H_i in amorphous InGaZnO4 generated with a cooling rate of 270 K/ps, Fermi level at the conduction band minimum, against ½H2; HSE06 (remark: a learned potential made the glass; not checked against measurements; some of its traps are shallow in r2SCAN, and may ionise in a larger cell); site-to-site variation (standard deviation) of ΔHf for the defect with charge -1: 0.45 eV
HfCl4/α-cristobalite SiO2(101) with 4.9 OCH3 nm⁻², coverage 0.61 per nm², intact; r2SCAN+rVV10 (remark: distant slab atoms move, so it may depend on the cell's size); distortion energy of the surface on adsorption: 0.61 eV; adsorbate strain energy (distortion/interaction analysis): 1.04 eV; ΔE_int of the deformed adsorbate and slab: -2.72 eV; adsorption energy contribution from nonlocal vdW correlation: -0.60 eV; ZPE change on adsorption: 0.02 eV; harmonic wavenumber of the highest-frequency adsorbate mode: 365 cm⁻¹